First-principles data

An ordered monolayer of the aminosilane C8H21NSi (O-H* + R-SiMe2(NMe2) → O-SiMe2R* + HNMe2, R = butyl) on (0001) face of 4H-SiC fully covered with OH, one on each surface Si atom (2.04 molecules per nm², 1 per cell) was studied in r2SCAN+rVV10 on rev-vdW-DF2 geometries (remark: not checked against measurements; on the hexagonally stacked one of this polytype's two terraces), where its reaction energy per molecule relative to the uncoated surface and gas-phase molecules (negative = favorable) equals -0.64 eV. Within rev-vdW-DF2, an ordered monolayer of the thiol C10H5F17S (R-SH → RS* + ½ H2, R = 1H,1H,2H,2H-perfluorodecyl) on unmodified TiC (100) surface (3.57 molecules per nm², 2 per cell) (remark: not checked against measurements) is found to have a reaction energy per molecule relative to the uncoated surface and gas-phase molecules (negative = favorable) of -1.46 eV, an area-normalised energy of reaction between the uncoated substrate and the vapour (negative when exothermic) of -5.2 eV/nm² and a work function of the bare surface of 4.68 eV. Within r2SCAN+rVV10 on rev-vdW-DF2 geometries, an ordered monolayer of the thiol C10H5F17S (R-SH → RS* + ½ H2, R = 1H,1H,2H,2H-perfluorodecyl) on unmodified ZrN (100) surface (3.18 molecules per nm², 2 per cell) (remark: not checked against measurements) is found to have a reaction energy per molecule relative to the uncoated surface and gas-phase molecules (negative = favorable) of -2.82 eV and a work function of the bare surface of 2.30 eV. Within optB88-vdW on rev-vdW-DF2 geometries, an ordered monolayer of the phosphonic acid C12H24F3O3P (R-PO(OH)2 → RPO3H* + H*, R = 12,12,12-trifluorododecyl, H* on a surface anion) on bare AlN(10-10) (2.59 molecules per nm², 2 per cell) (remark: not checked against measurements; protons moved, so the layer isn't quite the equation's product) is found to have a reaction energy per molecule relative to the uncoated surface and gas-phase molecules (negative = favorable) of -7.85 eV.